| compound | space group | system | method | remark | result |
|---|---|---|---|---|---|
| ordered Al0.25Ga0.75As (010) | Cm, no. 8 | thickness t = 6.0 Å | DFT-PBEsol | - | ionization energy 5.3 eV |
| silver copper iodide (AgCuI2) | P3m1, no. 156 | (11-20) facet, thickness t = 10.8 Å | DFT-HSE06 | - | calculated band gap 2.7 eV |
| Sn2GeSi | P3m1 | neutral Sn-on-Ge antisite (next to 1 Si and 3 Sn), 32-atom cell, from the pure elements | DFT-r2SCAN | - | formation energy 0.3 eV |
| Sc2TiSiO7 | Cm | (010) surface, 8.7 Å film | DFT-PBE | doubtful: it includes the strain energy of another functional's geometry | surface energy 1.2 J/m2 |